Calculated properties

At the LAK on r2SCAN geometries level, a Zn atom (bonded to 4 O; 3.43 Å from the defect) at interstitial H (charge +1; as a hydroxyl; nearest metals Ga at 2.4 Å, In at 2.6 Å, Zn at 3.2 Å, Zn at 3.4 Å and Ga at 3.8 Å) in low-density a-InGaZnO4 (ρ = 5.24 g/cm³) (remark: such values missed their lab check; a learned potential made the glass; the structure isn't a minimum in HSE06) shows an electric quadrupole interaction constant C_Q(⁶⁷Zn) of 27.8 MHz.
According to r2SCAN, a Zn atom (bonded to 5 O at 1.95 to 2.13 Å) in amorphous In-Ga-Zn oxide (In:Ga:Zn = 5:1:6) (defect-free, quenched sample 1) (remark: such values missed their lab check; a learned potential made the glass) has an electric quadrupole interaction constant C_Q(⁶⁷Zn) of 14.0 MHz and a quadrupole asymmetry parameter η of 0.31.
According to HSE06 on r2SCAN geometries, a Zn atom (bonded to 4 O at 1.91 to 2.04 Å) in non-crystalline Ga-Zn oxide of metal composition Ga:Zn = 1:5 (undefected host, quenched structure no. 2) (remark: such values missed their lab check; a learned potential made the glass) has an electric quadrupole interaction constant C_Q(⁶⁷Zn) of 24.0 MHz.
At the r2SCAN level, a Zn atom (bonded to 4 O; 3.93 Å from the defect) at an O vacancy (charge 0; the missing O was bonded to 1 Ga and 2 Zn; nearest metals Ga at 1.5 Å, Zn at 1.7 Å, Zn at 1.7 Å, Zn at 3.4 Å and Zn at 3.4 Å) in amorphous In-Ga-Zn oxide (In:Ga:Zn = 1:1:4) (remark: such values missed their lab check; a learned potential made the glass) shows an electric quadrupole interaction constant C_Q(⁶⁷Zn) of -19.2 MHz and a quadrupole asymmetry parameter η of 0.69.
At the LAK on r2SCAN geometries level, a Zn atom (bonded to 5 O at 1.95 to 2.23 Å) in amorphous Ga-Zn oxide (Ga:Zn = 1:1) (defect-free, quenched sample 1) (remark: such values missed their lab check; a learned potential made the glass) shows an electric quadrupole interaction constant C_Q(⁶⁷Zn) of 13.8 MHz.
At the LAK on r2SCAN geometries level, a Zn atom (bonded to 4 O at 1.91 to 2.07 Å) in amorphous oxide with a metal composition of In:Ga:Zn = 3:1:2 (undefected host, quenched structure no. 2) (remark: such values missed their lab check; a learned potential made the glass) shows an electric quadrupole interaction constant C_Q(⁶⁷Zn) of -27.0 MHz.
According to LAK on r2SCAN geometries, a Zn atom (bonded to 4 O at 1.89 to 2.03 Å) in amorphous In-Ga-Zn oxide (In:Ga:Zn = 1:1:2) (defect-free, quenched sample 2) (remark: such values missed their lab check; a learned potential made the glass) has an electric quadrupole interaction constant C_Q(⁶⁷Zn) of -22.7 MHz.
According to HSE06 on r2SCAN geometries, a Zn atom (bonded to 5 O at 2.02 to 2.37 Å) in amorphous oxide with a metal composition of In:Ga:Zn = 2:1:1 (undefected host, quenched structure no. 6) (remark: such values missed their lab check; a learned potential made the glass) has an electric quadrupole interaction constant C_Q(⁶⁷Zn) of -10.9 MHz.
According to r2SCAN, a Zn atom (bonded to 4 O; to 5 O without the defect; 1.99 Å from the defect) at an O vacancy holding two H (charge +2; as one H on metal and a hydroxyl; the missing O was bonded to 2 In, 1 Ga and 1 Zn; nearest metals Zn at 2.0 Å, Ga at 2.1 Å, In at 2.5 Å, In at 2.9 Å and Ga at 3.2 Å) in amorphous In-Ga-Zn oxide (In:Ga:Zn = 1:2:1) (remark: such values missed their lab check; a learned potential made the glass) has an electric quadrupole interaction constant C_Q(⁶⁷Zn) of -14.3 MHz and a quadrupole asymmetry parameter η of 0.69.
According to LAK on r2SCAN geometries, a Zn atom (bonded to 4 O at 1.92 to 2.08 Å) in amorphous oxide with a metal composition of In:Ga:Zn = 4:2:3 (undefected host, quenched structure no. 1) (remark: such values missed their lab check; a learned potential made the glass; the sign means little, as η is near 1) has an electric quadrupole interaction constant C_Q(⁶⁷Zn) of 21.0 MHz.
At the LAK on r2SCAN geometries level, a Zn atom (bonded to 4 O; 3.52 Å from the defect) at an O vacancy (charge +2; the missing O was bonded to 1 In, 1 Ga and 2 Zn; nearest metals Zn at 2.1 Å, Zn at 2.2 Å, In at 2.4 Å, Ga at 2.5 Å and In at 3.0 Å) in amorphous oxide with a metal composition of In:Ga:Zn = 2:1:3 (remark: such values missed their lab check; a learned potential made the glass) shows an electric quadrupole interaction constant C_Q(⁶⁷Zn) of -5.2 MHz.
At the r2SCAN level, a Zn atom (bonded to 4 O; 2.39 Å from the defect) at interstitial H (charge +1; as a hydroxyl; nearest metals Zn at 2.4 Å, Zn at 2.4 Å, Zn at 2.4 Å, In at 2.5 Å and In at 2.7 Å) in non-crystalline In-Zn oxide of metal composition In:Zn = 1:3 (remark: such values missed their lab check; a learned potential made the glass; the sign means little, as η is near 1) shows an electric quadrupole interaction constant C_Q(⁶⁷Zn) of -22.5 MHz and a quadrupole asymmetry parameter η of 0.93.